Calculated properties

Crystal; Symmetry; Case; Method; Remark; Result
monoclinic Ta₂VCo₂Cu; C2/m, #12; -; MACE-MPA-0 (machine-learned potential); -; formation energy per atom -0.12 eV atom⁻¹
tetragonal Mo₃Al₂Cu₃; P4̄m2, #115; -; PET-OMat-S (machine-learned potential); -; V/N 14.1 Å³ per atom
monoclinic NbNi₄Ga; C2/m, #12; -2% (010) biaxial strain; r2SCAN meta-GGA; -; computed E_g 0.00 eV
YScC; P2/m; +1.6% uniaxial strain along [010]; AM05; -; "DOS within ~0.2 eV of E_F 0.928 states/eV per atom; E(ε) − E(0) 2.229 meV per atom; applied uniaxial stress (σ > 0 for tension) 2.178 GPa"
rhombohedral Pb₂SBr₂; R3̄m, #166; -; r²SCAN+rVV10; without LO-TO splitting; highest-frequency Γ mode without LO–TO splitting 218 cm⁻¹
orthorhombic Cd₂ZnSTe₂; Imm2, #44; -; GW (G0W0 from HSE06); -; computed min. direct gap 1.688 eV
Sr2GaO3H; I4mm; -; r²SCAN+D3(BJ); doubtful: it includes the strain energy of another functional's geometry; formation energy per atom -2.30 eV atom⁻¹
tetragonal AgCuZnPbSe₄; I4̄, #82; -; PET-OMat-S (machine-learned potential); without LO-TO splitting; highest-frequency Γ mode without LO–TO splitting 192 cm⁻¹
TaNi5; Cmmm; on the lattice of VNi5; HSE06 hybrid DFT; -; DOS within ~0.2 eV of E_F 0.413 states/eV per atom
trigonal Na₃IF₂; P3̄m1, #164; -; PET-MAD-S 1.6 (machine-learned potential); -; wavenumber of the lowest-lying optical phonon at the Brillouin zone centre (negative if imaginary) 75.19 cm⁻¹
tetragonal Li₂ClI; I4̄2d, #122; +1.5% (001) biaxial strain; GW (G0W0 from r²SCAN); -; computed E_g 6.95 eV
In2GaAl3As6; P31m; -; DFT (PBEsol); -; wavenumber of the lowest-lying optical phonon at the Brillouin zone centre (negative if imaginary) 53.55 cm⁻¹
monoclinic ScGaN₂; Cm, #8; under uniaxial strain of +1% in the [010] direction; DFT (PBEsol); without LO-TO splitting; highest-frequency Γ mode without LO–TO splitting 693 cm⁻¹
tetragonal Mo₃Rh₂Pt; P4/mmm, #123; -; DFT-LDA; -; DOS within ~0.2 eV of E_F 0.636 states/eV per atom
rhombohedral CuInAl₃GaO₈; R3m, #160; -; DFT (PBEsol); -; wavenumber of the lowest-lying optical phonon at the Brillouin zone centre (negative if imaginary) 81.40 cm⁻¹
monoclinic Y₄ZrNbZn₆; C2/m, #12; -; DFT (PBEsol); -; DOS within ~0.4 eV of E_F 0.859 states/eV per atom